{"compound": "Ga4Cr", "space_group": "Im-3m", "system": "(211) face, treated as non-magnetic", "method": "r2SCAN", "surface formation energy [J/m^2]": 1.67}
{"compound": "Mn4Cu6Sr3Ba3O8S6", "space_group": "P1", "method": "r2SCAN+U", "crystallographic density Dx [g/cm3]": 5.35, "decomposition energy (negative if stable) [meV/atom]": 102, "DOS at the Fermi level [per eV per atom]": 0.13}
{"compound": "Ni3N", "space_group": "P6322", "system": "(10-11) surface, no spin", "method": "r2SCAN", "workfunction [eV]": 4.47}
{"compound": "Zr2Te", "space_group": "P4/nmm", "system": "(001) face", "method": "r2SCAN+rVV10", "surface formation energy [J/m^2]": 0.28}
{"compound": "ScNiC2", "space_group": "Amm2", "system": "(100) surface", "method": "the study of adsorption in HSE06+D4 (starting from r2SCAN's structures)", "adsorption energy of hydrogen from HSE06 with the D4 dispersion correction [eV]": -1.03, "CO adsorption energy (HSE06+D4) [eV]": -2.03, "E_ads(H) − E_ads(CO) (HSE06+D4) [eV]": 1.00}
{"compound": "SnMgTlRbO4", "space_group": "I-4", "method": "HSE06", "total magnetic moment per atom [Bohr magnetons per atom]": 0.00}
{"compound": "V2Sr2AsO3", "space_group": "P2/c", "method": "r2SCAN", "formation energy [eV/atom]": -2.31}
{"compound": "La4AsP3", "space_group": "Pm-3m", "method": "HSE06 with spin-orbit coupling", "SOC-induced band gap narrowing (HSE06) [eV]": 0.08}
{"compound": "tetradymite (Bi2Te2S)", "space_group": "R-3m", "method": "rev-vdW-DF2", "crystallographic density Dx [g/cm3]": 7.36, "decomposition energy (negative if stable) [meV/atom]": -14, "experiment": "density 7.3 g/cm³ (tetradymite, natural mineral)"}
{"compound": "In4Ga3O13As", "space_group": "R-3", "method": "r2SCAN, for its lowest face", "surface energy [J/m^2]": 0.11, "surface ionization energy [eV]": 9.75}
{"compound": "Bi2BaO4", "space_group": "C2/m", "system": "(100) face", "method": "r2SCAN+rVV10", "IP [eV]": 4.91}
{"compound": "BiPtSe", "space_group": "P213", "method": "PBEsol", "B0 [GPa]": 107}